| compound | space group | case | theory | remark | result |
|---|---|---|---|---|---|
| bare (111) surface of cubic bixbyite In2O3 | - | O atom (in CHO2; bonded to C, and to In of the surface; one of 2 alike) of reacted HCOOH (split into CHO2 (on In) and H (on O)), coverage 0.56 per nm² | r²SCAN ΔSCF on r²SCAN+rVV10 geometries | not checked against measurements; other products may be lower | ΔBE(O 1s) vs. O bonded to C in HCOOH(g) -1.57 eV; initial-state component of the O 1s binding energy shift with respect to O bound to C in gaseous HCOOH 0.51 eV; final-state effect on the O 1s core-electron binding energy shift from O bonded to C in gaseous HCOOH -2.08 eV |
| interstitial H near the interfaces of HfO2 over SiO2 on Si(110) | - | 6.5 Å into the Si from interface 1, the upper (110) face of Si against SiO2, bonded to 2 Si at charge +1, bonded to 1 Si at charge -1 | HISS | one site in one model; the same calculation in HSE06 missed its lab check | effective correlation energy U for defect charge q = 0 -0.37 eV |
| the reactant complex of the gas-phase protolysis HfCl4 + PH3 → Hf(PH2)Cl3 + HCl | - | singlet | ωB97X-D3(BJ) | - | distance between the H and Cl atoms that become bonded in the reaction 3.63 angstrom; H-Cl MBO (bond formed on reaction) 0.00 |
| aq. H2O2 oxidation of GeF3-SnH3 (Ge-Sn bond, GeSn cluster model) | - | 3 further explicit waters, etchant at 1 mol/L, multistep oxidation | ωB97M-V/SMD//B3LYP-D4 | this method missed its lab check | relative Gibbs energy of intermediate 1 (adduct, 25 °C, separated reactants = 0) 29.7 kJ/mol; Gibbs energy of the second transition state relative to the separated reactants (Sn-O forms, Ge-Sn breaks and Ge-O breaks, 25 °C) 74.5 kJ/mol; second-intermediate free energy ΔG measured from the separate reactants at 25 °C (bond ruptured, nothing bound in its place) 21.1 kJ/mol; Gibbs energy of the third transition state relative to the separated reactants (Sn-O forms and Sn-O breaks, 25 °C) 54.0 kJ/mol; Gibbs energy of the third intermediate relative to the separated reactants, with the bond broken and nothing in its place, 25 °C 33.5 kJ/mol |
| GaN(10-10) fully covered with Ga-NH2 and N-H groups (one NH2 per top Ga, one H per top N) | - | N atom (in H3N2; bonded to H and N, and to Ga of the surface; accepting an H bond from N) of the adsorbed product of the step NH2* + N2H4 → NHNH2* + NH3, coverage 1.01 per nm² | PBEsol ΔSCF on r²SCAN+rVV10 geometries | its lab check passed, but had no case like this; the product may have lower forms | N 1s binding energy (referenced to the vacuum level of the adsorbate-free surface, calibrated to one measured line) 402.86 eV; N 1s BE shift from the substrate signal 1.62 eV |
| amorphous mixed oxide of indium, gallium and zinc in the atomic proportions 2:3:1 | - | O atom (bonded to 2 In and 2 Zn; 2.67 Å from the defect) at an O vacancy (charge +2; the missing O was bonded to 2 Ga and 1 Zn; nearest metals Zn at 2.2 Å, In at 2.5 Å, Ga at 2.7 Å, Ga at 3.0 Å and Zn at 3.2 Å) | HSE06 on r²SCAN geometries | such values missed their lab check; a learned potential made the glass | ¹⁷O quadrupole coupling C_Q (eQV_zz/h) 4.05 MHz |
| monoclinic HfO2 | - | Ta substituting for Hf next to Sc substituting for Hf, in its lowest form at each charge | DD-r²SCAN | the supercell may bias an open shell's anisotropy; not checked against measurements | strain derivative of the defect formation energy, dE_f/dε, for biaxial tension in the (001) plane, q = +1, E_F at the VBM 78 meV/%; slope of defect formation energy vs. tensile strain, uniaxial stress along [100], charge +1, Fermi level at the valence band edge 37 meV/% |
| bare tetragonal W2N(001), of the β-Mo2N type | - | etch step HCl(g) → Cl (on 1 W) + H (on 1 W) (HCl splitting its H-Cl bond, starting over W and N), 1.46 nm² cell | RPBE//r²SCAN+rVV10 | not checked against measurements; its electronic state is in doubt; the surface is metastable, as it has a lower form | energy of reaction, separated reactants to product -1.98 eV |
| polar orthorhombic (Pca2_1) Hf0.5Zr0.5O2, Gd on 6.25% of cation sites, Ge on 3.12% of cation sites, compensating O vacancies on 1.56% of O sites | - | stress-free, one quasi-random Zr15Hf14Gd2GeO63 cell | r²SCAN+rVV10 | not checked against measurements | B_VRH 202 GPa; VRH shear modulus 94 GPa |
| elementary step HCHO* → HCO* + H* on Cl-covered Ir(111) with 7.8 preadsorbed Cl atoms per nm² | - | 1.03 nm² cell | harmonic transition-state theory on RPBE//rev-vdW-DF2 | the layer rearranges into a higher form than its reference, and a lower one may exist; an adsorbed state may be short-lived; the search may have missed a lower arrangement of the layer; the reactant is unbound in this method, so this means little | log₁₀ of the forward rate constant k_f (s⁻¹) at 200 °C 9.3; log₁₀ of the forward rate constant k_f (s⁻¹) at 300 °C 9.9; log₁₀ of the forward rate constant k_f (s⁻¹) at 400 °C 10.3 |
| elementary step cyclo[C(C(CH)(CH3))CHCHC(CH3)(O)CHCH]* -> cyclo[C(C(CH)(CH3))CCHC(CH3)(O)CHCH]* + H* on the Ru(10-11) surface | - | - | r²SCAN+rVV10//rev-vdW-DF2 | not checked against measurements | reaction energy for separately adsorbed reactants and products -0.42 eV |
| gaseous Rh(Me-amd)(C2H4) | - | name: (N,N'-dimethylacetamidinato)(ethylene)rhodium | binary-encounter-Bethe (BEB) theory on G0W0 levels//ωB97X-D3(BJ) | not checked against measurements | total ionisation cross section σ_ion for 8 eV electrons 0.442 Å²; total ionisation cross section σ_ion for 10 eV electrons 1.96 Å²; total ionisation cross section σ_ion for 12 eV electrons 3.82 Å²; total ionisation cross section σ_ion for 15 eV electrons 7.18 Å²; total ionisation cross section σ_ion for 20 eV electrons 13.6 Å²; total ionisation cross section σ_ion for 30 eV electrons 22.5 Å² |
| diffusion of the interstitial B along the Σ3 (111)[1-10] symmetric tilt grain boundary in CsCl-type NiAl | - | - | r2SCAN | not checked against measurements | defect formation energy at the boundary minus that of the same defect in bulk NiAl -1.49 eV |
| SiH3N(CH3)2* → SiH2N(CH3)2* + H* step on Si-terminated CoSi2(111) at a CO precoverage of 3.6 nm⁻² | - | 1.12 nm² cell | rev-vdW-DF2 | this method missed its lab check on clean surfaces' barriers | E_a from the adsorbed reactant 0.60 eV |
| a regular As-As bond with added Cl near the interface of Al2O3 on As-terminated In0.5Ga0.5As(001) | - | 1.2 Å into the In0.5Ga0.5As from interface 1, the upper As-terminated (001) face of In0.5Ga0.5As against Al2O3 | HISS | one site in one model; includes a wider rearrangement of the stack; not checked against measurements | Cl binding energy at fixed charge state q = +2 (free-atom reference, positive = bound) 2.49 eV; Cl binding energy at fixed charge state q = +1 (free-atom reference, positive = bound) 2.40 eV |
| F-covered α-cristobalite SiO2(101) (F coverage = 4.9 nm⁻²) | - | C atom (bonded to 3 H and Al; one of 2 alike) of intact adsorbed AlMe2(OiPr), coverage 0.61 per nm² | r²SCAN+rVV10 | - | r(C-H) 1.09 angstrom; r(C-Al) 1.95 angstrom; height along the surface normal, measured from the adsorbate-free slab's topmost heavy atom 1.0 angstrom |
| a shorted capacitor of tetragonal (P4mm) PbZr0.5Ti0.5O3 (001) between Cr(001) electrodes | - | 16 cation planes thick, ending in (Zr,Ti)O2 below and PbO above, ordered alloy, bcc Cr strained to fit the film, abrupt single-domain model, polarized toward the top interface | r²SCAN+rVV10 | not checked against measurements; sensitive to spin | internal electric field along the film normal (positive along the polarization) -0.5 MV/cm |
| uncovered (111) face of rhodium | - | C atom (bonded to O and 3 C) of intact adsorbed tBuOH, coverage 1.01 per nm² | PBEsol ΔSCF on r²SCAN+rVV10 geometries | its lab check passed, but had no case like this | E_B(C 1s) (E_F = 0, calibrated to one experimental line) 286.62 eV |
| fluorinated anatase TiO2(101), with 5.2 terminal F and 5.2 bridging F per nm² | - | C atom (bonded to 2 O and C) of intact adsorbed acetic acid, coverage 0.86 per nm² | r²SCAN+rVV10 | - | shortest C-O bond distance 1.24 angstrom; maximum C–O bond length 1.31 angstrom; bonded C–C distance 1.48 angstrom; height along the surface normal, measured from the adsorbate-free slab's topmost heavy atom 1.1 angstrom |
| hydroxylated hexagonal La2O3(0001), with 10.0 OH per nm² | - | surface O atom (bonded to H and 2 La, and to Al of the adsorbate; 0.2 Å above the adsorbate-free surface's top heavy atom) beside the adsorbed product of the step O-AlMeCl* + H2O → O-AlCl(OH)* + CH4 (earlier: AlMe2Cl monomer binds at O-H and loses Me as CH4), coverage 0.83 per nm² | r²SCAN on r²SCAN+rVV10 geometries | one of several forms of this termination; the surface is metastable, as it has a lower form; the product may have lower forms; a little less sure, as it converged slowly | O Bader charge (core-hole state, incl. hole charge) -0.88 e |
| Si2N2O | Cmc21 | Cu on Si's site, charge -3, atom: Si with 1 O at 1.55 Å and 3 N at 1.77 to 1.78 Å, 3.1 Å from the defect | PBEsol ΔSCF on r²SCAN geometries | such values missed their lab check; the frozen core may make Si's shifts 10 to 20% too large | Si 2p core-level shift relative to the perfect crystal -2.76 eV |
| Si–O scission in Si(OH)F2-OH by HF2⁻(aq) | - | 3 further explicit waters, etchant at 1 mol/L, associative path | ωB97M-V/SMD//B3LYP-D4 | this method missed its lab check | Gibbs energy of activation at 25 °C taken as the largest increase from the reactants or any preceding minimum 27.3 kJ/mol; log10 of the reaction rate per bond in 1/s from the Eyring equation at 25 °C with 1 M etchant 8.0; log10 of the dilute-limit bimolecular TST rate constant per bond in M⁻¹ s⁻¹ at 25 °C 9.2 |
| Sc(MeCp)3 adsorbed on Al/Sc-terminated Al3Sc(111) precovered with 6.9 CH3 per nm² | - | 2.03 nm² cell | rev-vdW-DF2 | - | maximum Sc–C bond distance in the adsorbate 2.69 angstrom; longest C–C bond in the adsorbed species 1.50 angstrom |
| cubic diamond (C) | - | substitutional Zn, charge 0, spin 1, about C2v symmetry | r²SCAN on HSE06 geometries | - | total spin-up minus spin-down population of the C atoms 1.76 electrons; total spin-up minus spin-down population of the Zn atoms 0.24 electrons |
| hydrogenated amorphous silicon carbide (SiC:H) with 42% H (modelled as Si40C44H60) | - | reaction Si-H + H2S → Si-SH + H2 of one molecule with one Si-H bond, at one 1.51 Å bond picked as typical, with the attacked Si bonded to 1 H and 3 C, and the leaving H to 1 Si | r²SCAN on r²SCAN+rVV10 geometries | not checked against measurements; the glass is a bond-switching model | pre-reaction complex (PRC) formation energy from the free gas molecule and the empty glass host 0.47 eV |
| the reaction Ni(CH2CHCH2)(Cp)* → Ni(CH2CHCH2)* + (Cp)* on Ni/Si-terminated NiSi(111) precovered with 4.3 I per nm² | - | 1.16 nm² cell | harmonic transition-state theory on rev-vdW-DF2 | this method missed its lab check on clean surfaces' barriers; the layer rearranges into a higher form than its reference, and a lower one may exist; any barrier to entering the layer is left out; DFT didn't follow the whole path; may be too fast, as any rise to the separated fragments isn't counted | decadic logarithm of the reactive sticking coefficient at 300 °C in the absence of blocking by the layer -4.4 |
| amorphous In-Ga-Zn oxide (In:Ga:Zn = 4:1:1) | - | O atom (neighbours Zn at 1.89 Å (which has 3 O), Ga at 1.94 Å (5 O), Zn at 2.09 Å (4 O), In at 2.17 Å (6 O); 2.84 Å from the defect) at an O vacancy holding one H (charge +1; as H on metal; the missing O was bonded to 3 In and 1 Zn; nearest metals In at 2.2 Å, In at 2.3 Å, Zn at 2.5 Å, In at 2.6 Å and Ga at 3.3 Å) | r²SCAN ΔSCF | not checked against measurements; a learned potential made the glass; without the cell's charged background, about 0.2 eV higher per unit of positive charge | core-electron binding energy shift ΔCEBE of O 1s from the O mean in the defect-free film 0.57 eV |
| 1T-HfS2 | - | Ag substituting for Hf | G₀W₀@r²SCAN + r²SCAN+rVV10 relaxation energies | less sure for a partly filled d or f shell; not converged with the cell's size; not checked against measurements | charge-state transition level (0/-) referenced to the VBM 0.48 eV |
| the reaction Cu(P(CH3)3)(acac)* → Cu(acac)* + P(CH3)3* on Al/Cu-terminated θ-CuAl2(101) | - | acac: acetylacetonate | rev-vdW-DF2 | this method missed its lab check | E_a from the adsorbed reactant 0.26 eV; E_a,app (from the gas-phase reactant) -2.42 eV |
| Ni_3 supported on CH3-passivated Si(111), every top-layer Si atom capped by a single CH3 | - | lowest form found, unreacted with the surface | PBEsol | the same calculation in r2SCAN+rVV10 missed its lab check; an atom lies within the surface; may include a change of the surface itself; the lowest form lies wholly beneath the top layer; a much lower form may have been missed; a cluster fell apart in this method; the flat form isn't level | reaction energy for cluster(N) → cluster(N−1) + isolated adatom, all adsorbed 0.41 eV |
| c-BN | - | missing B atom next to C substituting for N, charge 0, spin 1, about C3v symmetry | r²SCAN on HSE06 geometries | - | total spin-up minus spin-down population of the B atoms -0.04 electrons; total spin-up minus spin-down population of the C atoms -0.08 electrons; total spin-up minus spin-down population of the N atoms 2.13 electrons |
| non-crystalline In-Zn oxide of metal composition In:Zn = 1:3 | - | In atom (bonded to 5 O; 1.96 Å from the defect) at an O vacancy (charge +2; the missing O was bonded to 3 In and 1 Zn; nearest metals In at 2.0 Å, Zn at 2.3 Å, In at 2.4 Å, In at 2.7 Å and In at 3.5 Å) | HSE06 on r²SCAN geometries | such values missed their lab check, which had only other elements; a learned potential made the glass; includes a lasting rearrangement of the glass | ¹¹⁵In C_Q 277 MHz |